DFT results

We ran DFT-PBEsol on lanthanum orthotantalate (P2<sub>1</sub>, No. 4) and found that its formation energy from the elements is -3.2 eV per atom.

We ran MACE-MPA-0 (machine-learned potential) on VFe<sub>5</sub>Sn<sub>2</sub>Ge<sub>2</sub> (Cm, No. 8) and found that its formation energy from the elements is 0.0 eV per atom.

We ran vdW-DF-C09 on Ag2InN2I (I-4m2) (+1.5% biaxial strain in the (001) plane) and found that its average volume per atom is 18 Å3/atom.

When Ir<sub>2</sub>PtNiSi<sub>4</sub> (Pm, No. 6) (+1.2% axial strain in the [100] direction) is calculated with DFT-PBE, the calculated band gap is 0.0 eV.